PBEsol on HSE06 geometries predicts that a Si dangling bond (backed by three O) (charge +1; 5.6 Å into the amorphous SiO2 from the interface; nearest its centre are Si at 0.0 Å, O at 1.6 Å and O at 1.6 Å) in a stack of nitrided SiO2 on Si(001) (remark: atoms' shifts narrowly missed their lab check; one small model of the interface) has a defect-induced ΔEB(O 1s) (initial state, one atom 3.7 Å from the defect center, higher of 2 distinct values there) of 0.77 eV, a defect-induced O 1s core-level binding-energy shift without final-state effects, for an individual atom 3.8 Å from the defect centre of 0.48 eV, an initial-state contribution to the defect-induced O 1s binding-energy shift ΔEB, averaged over 2 atoms 3.9 Å from the defect center (algebraically lower of 2 distinct shifts at that distance) of 0.79 eV, a defect-induced ΔEB(O 1s) (initial state, one atom 3.9 Å from the defect center, higher of 2 distinct values there) of 0.85 eV, an initial-state contribution to the defect-induced O 1s binding-energy shift ΔEB, averaged over 2 atoms 4.0 Å from the defect center (algebraically lower of 2 distinct shifts at that distance) of 0.55 eV and a defect-induced ΔEB(O 1s) (initial state, one atom 4.0 Å from the defect center, higher of 2 distinct values there) of 0.64 eV.

PBEsol on HSE06 geometries gives an O vacancy (charge +2; 1.7 Å into the amorphous SiO2 from the interface at the C face (000-1) of 4H-SiC; nearest its centre are O at 2.0 Å, Si at 2.0 Å and O at 2.4 Å) in a stack of SiO2 on the polar faces of 4H-SiC (remark: atoms' shifts narrowly missed their lab check; one small model of the interface) a defect-induced O 1s core-level binding-energy shift without final-state effects, for an individual atom 2.0 Å from the defect centre of 1.54 eV, a defect-induced Si 2p core-level binding-energy shift without final-state effects, for an individual atom 2.0 Å from the defect centre of 2.06 eV, a defect-induced O 1s core-level binding-energy shift without final-state effects, for an individual atom 2.4 Å from the defect centre of 1.51 eV, a defect-induced Si 2p core-level binding-energy shift without final-state effects, for an individual atom 2.6 Å from the defect centre of 0.71 eV, a defect-induced C 1s core-level binding-energy shift without final-state effects, for an individual atom 2.8 Å from the defect centre of 2.02 eV and an average initial-state O 1s BE shift due to the defect for 2 atoms 2.8 Å from its center of 1.87 eV.